Relaxed structures from a DFT study of these cases:
- S in place of one Si atom in the top plane of the Si-terminated ZrSi2(021) surface; axes c < a < b
- S in place of one Si atom 0.4 Å below the Si-terminated ZrSi2(021) surface; axes c < a < b
- S in place of one Si atom 5.3 Å below the Si-terminated ZrSi2(021) surface; axes c < a < b
- S in place of one Si atom 5.6 Å below the Si-terminated ZrSi2(021) surface; axes c < a < b

They can include metastable forms, forms that only their symmetry keeps from distorting, and reference structures, such as a clean host or a free molecule. Many lattices were held, and may come from another functional. Learned potentials proposed many of the starting structures, and made any amorphous part.

A slab (1 S, 31 Si and 16 Zr atoms), relaxed in rev-vdW-DF2 with the first 16 atoms held:
48
Lattice="8.4584 0 0 -1.6152 7.2137 0 0 0 25.7" pbc="T T F"
Si 7.926 1.775 5.5
Si 7.119 5.381 5.5
Si 4.59 1.028 5.852
Si 3.782 4.634 5.852
Zr 1.922 0.43 6.544
Zr 1.115 4.037 6.544
Zr 6.049 3.248 6.8
Zr 5.241 6.855 6.8
Si 3.381 2.651 7.493
Si 2.574 6.258 7.493
Si 0.045 1.904 7.844
Si -0.763 5.511 7.844
Si 6.331 1.417 8.789
Si 5.524 5.024 8.789
Si 2.995 0.67 9.141
Si 2.187 4.277 9.141
Zr 0.33 0.073 9.842
Zr -0.478 3.68 9.843
Zr 4.464 2.894 10.145
Zr 3.654 6.5 10.144
Si 1.803 2.298 10.803
Si 0.997 5.906 10.797
Si 6.895 1.544 11.127
Si 6.082 5.154 11.13
Si 4.751 1.065 12.126
Si 3.931 4.666 12.133
Si 1.401 0.32 12.454
Si 0.598 3.922 12.453
Zr 6.383 3.319 13.098
Zr 5.57 6.94 13.111
Zr 2.063 6.161 13.438
Zr 2.881 2.523 13.453
Si -0.613 5.551 14.047
Si 0.208 1.939 14.068
Si 5.351 1.218 14.492
Si 4.602 4.815 14.472
Si 2.436 4.345 15.427
Si 3.284 0.715 15.585
Si 7.406 3.56 15.767
Si 6.63 7.203 15.799
Zr 4.001 6.555 16.407
Zr 4.73 2.998 16.478
Zr 0.445 5.75 16.573
Zr 1.251 2.259 16.659
Si 7.118 1.608 17.305
Si 6.343 5.224 17.296
Si 2.567 4.636 17.847
S 3.109 2.616 18.495

A slab (1 S, 31 Si and 16 Zr atoms), relaxed in rev-vdW-DF2 with the first 16 atoms held:
48
Lattice="8.4584 0 0 -1.6152 7.2137 0 0 0 25.7" pbc="T T F"
Si 7.926 1.775 5.5
Si 7.119 5.381 5.5
Si 4.59 1.028 5.852
Si 3.782 4.634 5.852
Zr 1.922 0.43 6.544
Zr 1.115 4.037 6.544
Zr 6.049 3.248 6.8
Zr 5.241 6.855 6.8
Si 3.381 2.651 7.493
Si 2.574 6.258 7.493
Si 0.045 1.904 7.844
Si -0.763 5.511 7.844
Si 6.331 1.417 8.789
Si 5.524 5.024 8.789
Si 2.995 0.67 9.141
Si 2.187 4.277 9.141
Zr 0.33 0.076 9.843
Zr -0.48 3.68 9.842
Zr 4.464 2.895 10.142
Zr 3.656 6.501 10.141
Si 1.801 2.301 10.791
Si 0.993 5.907 10.79
Si 6.894 1.546 11.135
Si 6.096 5.157 11.134
Si 4.755 1.066 12.134
Si 3.964 4.679 12.134
Si 0.581 3.921 12.449
Si 1.39 0.316 12.461
Zr 6.375 3.326 13.118
Zr 5.573 6.934 13.12
Zr 2.876 2.561 13.408
Zr 2.071 6.131 13.405
Si 0.19 1.952 14.085
Si -0.615 5.539 14.08
Si 5.356 1.206 14.504
Si 4.574 4.819 14.501
Si 3.08 0.693 15.304
Si 2.395 4.329 15.404
Si 7.393 3.559 15.846
Si 6.591 7.161 15.825
Zr 4.72 2.95 16.47
Zr 3.911 6.573 16.464
Zr 1.287 2.186 16.618
Zr 0.479 5.792 16.615
Si 6.312 5.213 17.334
Si 7.151 1.597 17.35
S 3.466 0.787 17.605
Si 2.636 4.386 17.747

A slab (1 S, 31 Si and 16 Zr atoms), relaxed in rev-vdW-DF2 with the first 16 atoms held:
48
Lattice="8.4584 0 0 -1.6152 7.2137 0 0 0 25.7" pbc="T T F"
Si 7.926 1.775 5.5
Si 7.119 5.381 5.5
Si 4.59 1.028 5.852
Si 3.782 4.634 5.852
Zr 1.922 0.43 6.544
Zr 1.115 4.037 6.544
Zr 6.049 3.248 6.8
Zr 5.241 6.855 6.8
Si 3.381 2.651 7.493
Si 2.574 6.258 7.493
Si 0.045 1.904 7.844
Si -0.763 5.511 7.844
Si 6.331 1.417 8.789
Si 5.524 5.024 8.789
Si 2.995 0.67 9.141
Si 2.187 4.277 9.141
Zr 0.324 0.073 9.844
Zr -0.484 3.68 9.843
Zr 4.459 2.893 10.142
Zr 3.655 6.502 10.14
Si 1.792 2.297 10.804
Si 0.985 5.905 10.802
Si 6.895 1.546 11.131
Si 6.087 5.153 11.134
Si 4.764 1.067 12.142
Si 3.946 4.675 12.127
Si 1.402 0.312 12.445
Si 0.59 3.925 12.443
Zr 6.382 3.324 13.113
Zr 5.58 6.938 13.115
Zr 2.872 2.535 13.419
Zr 2.068 6.15 13.41
Si 0.185 1.941 14.101
Si -0.634 5.541 14.148
Si 5.407 1.211 14.528
Si 4.592 4.822 14.472
Si 3.231 0.723 15.424
Si 2.421 4.343 15.399
Si 7.437 3.551 15.799
Si 6.655 7.189 15.771
Zr 4.718 2.991 16.474
Zr 3.927 6.528 16.489
Zr 1.317 2.224 16.592
Zr 0.496 5.774 16.668
Si 6.352 5.224 17.291
Si 2.625 4.372 17.748
Si 3.33 0.773 17.832
S 5.403 1.222 18.341

A slab (1 S, 31 Si and 16 Zr atoms), relaxed in rev-vdW-DF2 with the first 16 atoms held:
48
Lattice="8.4584 0 0 -1.6152 7.2137 0 0 0 25.7" pbc="T T F"
Si 7.926 1.775 5.5
Si 7.119 5.381 5.5
Si 4.59 1.028 5.852
Si 3.782 4.634 5.852
Zr 1.922 0.43 6.544
Zr 1.115 4.037 6.544
Zr 6.049 3.248 6.8
Zr 5.241 6.855 6.8
Si 3.381 2.651 7.493
Si 2.574 6.258 7.493
Si 0.045 1.904 7.844
Si -0.763 5.511 7.844
Si 6.331 1.417 8.789
Si 5.524 5.024 8.789
Si 2.995 0.67 9.141
Si 2.187 4.277 9.141
Zr 0.324 0.074 9.849
Zr -0.484 3.68 9.849
Zr 4.458 2.898 10.144
Zr 3.656 6.497 10.141
Si 1.794 2.3 10.798
Si 0.991 5.907 10.791
Si 6.893 1.545 11.133
Si 6.084 5.152 11.135
Si 4.743 1.064 12.113
Si 3.948 4.673 12.132
Si 1.393 0.318 12.446
Si 0.586 3.917 12.446
Zr 6.375 3.32 13.123
Zr 5.564 6.934 13.122
Zr 2.865 2.538 13.419
Zr 2.066 6.146 13.411
Si 0.184 1.937 14.093
Si -0.597 5.552 14.065
Si 5.313 1.2 14.456
Si 4.546 4.805 14.506
Si 3.178 0.727 15.417
Si 2.375 4.309 15.406
Si 7.426 3.636 15.726
Si 6.653 7.099 15.72
Zr 4.764 2.946 16.484
Zr 3.94 6.588 16.464
Zr 1.221 2.171 16.631
Zr 0.487 5.786 16.655
S 7.05 1.574 17.291
Si 6.338 5.209 17.336
Si 2.65 4.355 17.727
Si 3.416 0.795 17.756

A slab (1 S, 31 Si and 16 Zr atoms), relaxed in rev-vdW-DF2 with the first 16 atoms held:
48
Lattice="8.4584 0 0 -1.6152 7.2137 0 0 0 25.7" pbc="T T F"
Si 7.926 1.775 5.5
Si 7.119 5.381 5.5
Si 4.59 1.028 5.852
Si 3.782 4.634 5.852
Zr 1.922 0.43 6.544
Zr 1.115 4.037 6.544
Zr 6.049 3.248 6.8
Zr 5.241 6.855 6.8
Si 3.381 2.651 7.493
Si 2.574 6.258 7.493
Si 0.045 1.904 7.844
Si -0.763 5.511 7.844
Si 6.331 1.417 8.789
Si 5.524 5.024 8.789
Si 2.995 0.67 9.141
Si 2.187 4.277 9.141
Zr -0.498 3.68 9.841
Zr 0.35 0.075 9.894
Zr 4.46 2.892 10.16
Zr 3.648 6.501 10.154
Si 1.807 2.382 10.724
Si 1.034 5.832 10.725
Si 6.876 1.546 11.13
Si 6.052 5.14 11.131
Si 4.774 1.058 12.164
Si 3.924 4.679 12.166
S 1.365 0.305 12.496
Si 0.552 3.912 12.451
Zr 6.342 3.318 13.118
Zr 5.597 6.935 13.122
Zr 2.809 2.503 13.398
Zr 1.978 6.149 13.401
Si 0.111 2.022 14.178
Si -0.658 5.435 14.179
Si 5.389 1.204 14.522
Si 4.571 4.822 14.518
Si 3.204 0.716 15.425
Si 2.37 4.321 15.377
Si 6.583 7.156 15.815
Si 7.361 3.545 15.887
Zr 4.661 2.947 16.46
Zr 3.862 6.547 16.461
Zr 1.256 2.165 16.653
Zr 0.447 5.785 16.655
Si 7.1 1.549 17.356
Si 6.28 5.223 17.362
Si 2.588 4.369 17.721
Si 3.406 0.763 17.759

A slab (1 S, 31 Si and 16 Zr atoms), relaxed in rev-vdW-DF2 with the first 16 atoms held:
48
Lattice="8.4584 0 0 -1.6152 7.2137 0 0 0 25.7" pbc="T T F"
Si 7.926 1.775 5.5
Si 7.119 5.381 5.5
Si 4.59 1.028 5.852
Si 3.782 4.634 5.852
Zr 1.922 0.43 6.544
Zr 1.115 4.037 6.544
Zr 6.049 3.248 6.8
Zr 5.241 6.855 6.8
Si 3.381 2.651 7.493
Si 2.574 6.258 7.493
Si 0.045 1.904 7.844
Si -0.763 5.511 7.844
Si 6.331 1.417 8.789
Si 5.524 5.024 8.789
Si 2.995 0.67 9.141
Si 2.187 4.277 9.141
Zr 0.325 0.057 9.821
Zr -0.472 3.698 9.829
Zr 4.46 2.854 10.174
Zr 3.636 6.535 10.175
Si 1.788 2.291 10.776
Si 0.983 5.909 10.772
Si 7.06 1.584 11.131
Si 6.086 5.149 11.131
Si 3.956 4.674 12.129
S 4.81 1.075 12.185
Si 1.375 0.305 12.43
Si 0.591 3.921 12.447
Zr 6.382 3.284 13.104
Zr 5.553 6.962 13.098
Zr 2.896 2.514 13.37
Zr 2.056 6.168 13.375
Si 0.252 1.946 14.044
Si -0.606 5.55 14.051
Si 4.588 4.816 14.498
Si 5.89 1.318 14.901
Si 3.422 0.766 15.376
Si 2.411 4.325 15.368
Si 7.453 3.584 15.815
Si 6.649 7.15 15.813
Zr 4.709 3.01 16.518
Zr 3.921 6.504 16.521
Zr 1.31 2.163 16.564
Zr 0.505 5.812 16.584
Si 7.129 1.589 17.318
Si 6.371 5.205 17.344
Si 3.413 0.77 17.728
Si 2.584 4.362 17.726
